{"formula": "TiAl(101) bonded to OsB2(110) (ruthenium diboride type)", "xc": "r2SCAN+rVV10", "spacing [Å]": 1.78}
{"formula": "Cd(0001) bonded to CaF2(111) (fluorite type)", "xc": "r2SCAN+rVV10", "spacing [Å]": 2.92}
{"formula": "Ti(0001) bonded to LiF(001) (rock salt type)", "xc": "r2SCAN+rVV10", "spacing [Å]": 2.44}
{"formula": "Au(111) bonded to Y2SiO5(−111) (X2 oxyorthosilicate type)", "xc": "r2SCAN+rVV10", "spacing [Å]": 2.23}
{"formula": "RuAl(110) on Ta-ended Ta2N(10−11) (ε-Fe2N structure)", "xc": "r2SCAN+rVV10", "spacing [Å]": 1.75}
{"formula": "Sn(100) on ZrSiO4(101) (zircon structure)", "xc": "r2SCAN+rVV10", "spacing [Å]": 2.46}
{"formula": "Tl(0001) bonded to Si3N4(10−10) (β-silicon nitride structure)", "xc": "r2SCAN+rVV10", "spacing [Å]": 2.15}
{"formula": "CuZn(110) bonded to YF3(010) (β-YF3 type)", "xc": "r2SCAN+rVV10", "spacing [Å]": 2.57}
{"formula": "Sn(100) on SrO(001) (rock salt structure)", "xc": "r2SCAN+rVV10", "spacing [Å]": 2.96}
{"formula": "Ni(111) bonded to Sc2O3(110) (bixbyite type)", "xc": "r2SCAN+rVV10", "spacing [Å]": 1.74}
{"formula": "Pt(111) on BP(110) (zinc blende structure)", "xc": "r2SCAN+rVV10", "spacing [Å]": 1.92}
{"formula": "W(110) on MgO(110) (rock salt structure)", "xc": "r2SCAN+rVV10", "spacing [Å]": 2.25}
{"formula": "In(101) bonded to HfSiO4(100) (zircon type)", "xc": "r2SCAN+rVV10", "spacing [Å]": 2.31}
{"formula": "La(111) on CaF2(110) (fluorite structure)", "xc": "r2SCAN+rVV10", "spacing [Å]": 2.68}
{"formula": "Tl(0001) bonded to AlF3(11−20) (rhombohedral trifluoride type)", "xc": "r2SCAN+rVV10", "spacing [Å]": 2.85}
{"formula": "Au(111) bonded to LiF(110) (rock salt type)", "xc": "r2SCAN+rVV10", "spacing [Å]": 2.69}
{"formula": "Rh(001) bonded to ZrO2(001) (tetragonal zirconia structure)", "xc": "r2SCAN+rVV10", "spacing [Å]": 1.69}
{"formula": "Sb(0001) bonded to ZnF2(100) (rutile type)", "xc": "r2SCAN+rVV10", "spacing [Å]": 2.64}
{"formula": "Ni(111) bonded to LiGaO2(010) (β-NaFeO2 type)", "xc": "r2SCAN+rVV10", "spacing [Å]": 1.78}
{"formula": "TiAl(101) bonded to RuB2(210) (ruthenium diboride type)", "xc": "r2SCAN+rVV10", "spacing [Å]": 1.35}
{"formula": "W(110) bonded to Y2O3(110) (bixbyite type)", "xc": "r2SCAN+rVV10", "spacing [Å]": 2.29}
{"formula": "V(110) bonded to YF3(111) (β-YF3 type)", "xc": "r2SCAN+rVV10", "spacing [Å]": 1.89}
{"formula": "Cu3Au(111) bonded to SrF2(111) (fluorite type)", "xc": "r2SCAN+rVV10", "spacing [Å]": 2.37}
{"formula": "Zr(0001) bonded to CoSi(001) (FeSi type)", "xc": "r2SCAN+rVV10", "spacing [Å]": 1.91}